Simulation summary

amorphous InGaO_x (In/Ga = 1/5), O atom (bonded to 1 In and 2 Ga at 1.85 to 2.13 Å) (the 3rd highest in coupling of 3 such), quenched structure 2, no defects by r2SCAN with semicore states (remark: such values missed their lab check; a learned potential made the glass) -> ¹⁷O NMR quadrupolar coupling parameter C_Q 5.45 MHz
amorphous InZnO_x (In/Zn = 2/1), O atom (bonded to 3 In and 1 Zn at 2.09 to 2.22 Å), quenched structure 2, no defects by LAK on r2SCAN geometries (remark: such values missed their lab check; a learned potential made the glass) -> ¹⁷O NMR quadrupolar coupling parameter C_Q 1.16 MHz
amorphous InGaZnO4, O atom (bonded to 2 In and 1 Zn; 2.59 Å from the defect) at interstitial H (charge -1; as H on metal; nearest metals Zn at 1.6 Å, In at 2.0 Å, Zn at 2.5 Å, Zn at 2.5 Å and Ga at 3.0 Å) by HSE06 on r2SCAN geometries (remark: such values missed their lab check; a learned potential made the glass; usually not the lowest form at this charge) -> ¹⁷O NMR quadrupolar coupling parameter C_Q 4.91 MHz
amorphous In-Ga-Zn oxide (In:Ga:Zn = 1:3:2), O atom (bonded to 1 Ga and 2 Zn; to 2 Ga and 2 Zn without the defect; 2.68 Å from the defect) at interstitial H (charge -1; as H on metal; nearest metals Zn at 1.8 Å, In at 1.8 Å, Ga at 2.6 Å, Zn at 2.9 Å and Zn at 3.0 Å) by r2SCAN (remark: such values missed their lab check; a learned potential made the glass; usually not the lowest form at this charge) -> ¹⁷O NMR quadrupolar coupling parameter C_Q 3.94 MHz, EFG asymmetry parameter η 0.68
amorphous InGaO_x (In/Ga = 3/1), O atom (bonded to 3 In and 1 Ga; 2.36 Å from the defect) at an O vacancy (charge +2; the missing O was bonded to 3 In and 1 Ga; nearest metals Ga at 1.9 Å, In at 2.3 Å, In at 2.5 Å, In at 2.5 Å and In at 3.4 Å) by r2SCAN (remark: such values missed their lab check; a learned potential made the glass; includes a lasting rearrangement of the glass) -> ¹⁷O NMR quadrupolar coupling parameter C_Q -2.87 MHz, EFG asymmetry parameter η 0.19
amorphous oxide with a metal composition of In:Ga:Zn = 2:2:1, O atom (bonded to 2 In and 1 Zn; 3.21 Å from the defect) at interstitial H (charge +1; as a hydroxyl; nearest metals Zn at 2.5 Å, Zn at 2.7 Å, Ga at 2.8 Å, In at 2.8 Å and In at 2.9 Å) by HSE06 on r2SCAN geometries (remark: such values missed their lab check; a learned potential made the glass) -> ¹⁷O NMR quadrupolar coupling parameter C_Q 5.89 MHz
amorphous In-Ga-Zn oxide (In:Ga:Zn = 1:4:1), O atom (bonded to 3 Ga; 2.68 Å from the defect) at an O vacancy holding two H (charge 0; as two H on metals; the missing O was bonded to 3 Ga; nearest metals Ga at 1.8 Å, Ga at 2.0 Å, Ga at 2.4 Å, Ga at 2.8 Å and Zn at 3.2 Å) by r2SCAN (remark: such values missed their lab check; a learned potential made the glass) -> ¹⁷O NMR quadrupolar coupling parameter C_Q 5.06 MHz, EFG asymmetry parameter η 0.48
amorphous oxide with a metal composition of In:Ga:Zn = 3:1:2, O atom (bonded to 1 Ga and 3 Zn at 1.91 to 2.02 Å), quenched structure 1, no defects by r2SCAN (remark: such values missed their lab check; a learned potential made the glass) -> ¹⁷O NMR quadrupolar coupling parameter C_Q -1.96 MHz, EFG asymmetry parameter η 0.64
amorphous oxide with a metal composition of In:Ga:Zn = 1:1:4, O atom (neighbours Zn at 1.93 Å (which has 4 O), Zn at 1.95 Å (4 O), Zn at 1.99 Å (4 O), Zn at 2.03 Å (3 O); 2.96 Å from the defect) at an O vacancy (charge 0; the missing O was bonded to 1 In, 1 Ga and 1 Zn; nearest metals In at 1.1 Å, Zn at 1.8 Å, Ga at 2.9 Å, Zn at 3.1 Å and Zn at 3.3 Å) by LAK on r2SCAN geometries (remark: such values missed their lab check; a learned potential made the glass) -> ¹⁷O NMR quadrupolar coupling parameter C_Q 1.35 MHz, EFG asymmetry parameter η 0.25
amorphous In-Zn oxide (In:Zn = 1:2), O atom (bonded to 2 In and 1 Zn; 3.66 Å from the defect) at an O vacancy holding two H (charge 0; as two H on metals; the missing O was bonded to 4 In; nearest metals In at 2.3 Å, In at 2.6 Å, In at 2.6 Å, In at 2.8 Å and Zn at 3.0 Å) by r2SCAN (remark: such values missed their lab check; a learned potential made the glass) -> ¹⁷O NMR quadrupolar coupling parameter C_Q 3.58 MHz, EFG asymmetry parameter η 0.11
amorphous oxide with a metal composition of In:Ga:Zn = 3:2:1, O atom (bonded to 3 In at 2.09 to 2.13 Å), quenched structure 1, no defects by HSE06 on r2SCAN geometries (remark: such values missed their lab check; a learned potential made the glass) -> ¹⁷O NMR quadrupolar coupling parameter C_Q 4.95 MHz
amorphous oxide with a metal composition of In:Ga:Zn = 1:3:6, O atom (bonded to 1 In, 1 Ga and 2 Zn; 3.38 Å from the defect) at interstitial H (charge +1; as a hydroxyl; nearest metals Ga at 2.4 Å, In at 2.6 Å, In at 2.6 Å, Zn at 2.7 Å and Zn at 2.9 Å) by r2SCAN (remark: such values missed their lab check; a learned potential made the glass; the sign means little, as η is near 1) -> ¹⁷O NMR quadrupolar coupling parameter C_Q 3.54 MHz, EFG asymmetry parameter η 0.98